Calculated properties

With r2SCAN, we obtain for an In atom (bonded to 6 O; 3.95 Å from the defect) at an O vacancy (charge 0; the missing O was bonded to 2 In and 1 Ga; nearest metals In at 1.4 Å, Ga at 1.8 Å, In at 2.9 Å, In at 3.3 Å and Zn at 3.5 Å) in amorphous multicomponent oxide with In, Ga and Zn cations in a mole ratio of 3:1:1 (remark: not checked against measurements; a learned potential made the glass; includes a lasting rearrangement of the glass; with the core hole its sign may differ) an initial-state ΔBE(In 1s) vs. the In mean in the defect-free film of 0.44 eV and a ΔEB(In 1s, initial state) with respect to the same site in the defect-free cell of -0.01 eV.
Calculations on an In atom (with a share of the trapped electrons; neighbours O at 2.02, 2.16 and 2.29 Å; nearest metal In at 2.89 Å; 2.79 Å from the defect) at interstitial H (charge -1; as a hydroxyl; nearest metals Zn at 2.6 Å, In at 2.6 Å, In at 2.7 Å, In at 2.8 Å and In at 2.8 Å) in amorphous InZnO_x (In/Zn = 5/1) with r2SCAN (remark: not checked against measurements; a learned potential made the glass; it may ionize in a larger cell; metals trap two of the electrons, and in HSE06 such forms are almost never as stable as charge +1; includes a lasting rearrangement of the glass; without the cell's charged background, about 0.2 eV higher per unit of positive charge; with the core hole its sign may differ) yield an initial-state ΔBE(In 1s) vs. the In mean in the defect-free film of 0.51 eV and a ΔEB(In 1s, initial state) with respect to the same site in the defect-free cell of 0.33 eV.
Calculations on an In atom (bonded to 5 O; 3.41 Å from the defect) at interstitial H (charge +1; as a hydroxyl; nearest metals Ga at 2.4 Å, In at 2.7 Å, Ga at 3.0 Å, Zn at 3.1 Å and Ga at 3.4 Å) in amorphous multicomponent oxide with In, Ga and Zn cations in a mole ratio of 1:4:1 with r2SCAN (remark: not checked against measurements; a learned potential made the glass; without the cell's charged background, about 0.2 eV higher per unit of positive charge; with the core hole its sign may differ) yield an initial-state ΔBE(In 1s) vs. the In mean in the defect-free film of -0.15 eV and a ΔEB(In 1s, initial state) with respect to the same site in the defect-free cell of 0.18 eV.
With r2SCAN, we obtain for an In atom (neighbours O at 2.09, 2.17, 2.18, 2.22 and 2.23 Å; H at 1.94 Å; nearest metal Ga at 3.09 Å; 1.94 Å from the defect) at an O vacancy holding two H (charge +2; as one H on metal and a hydroxyl; the missing O was bonded to 4 In; nearest metals In at 2.1 Å, In at 2.2 Å, In at 2.5 Å, In at 2.6 Å and Ga at 3.6 Å) in amorphous InGaO_x (In/Ga = 2/1) (remark: not checked against measurements; a learned potential made the glass; without the cell's charged background, about 0.2 eV higher per unit of positive charge; with the core hole its sign may differ) an initial-state ΔBE(In 1s) vs. the In mean in the defect-free film of 0.06 eV and a ΔEB(In 1s, initial state) with respect to the same site in the defect-free cell of 0.34 eV.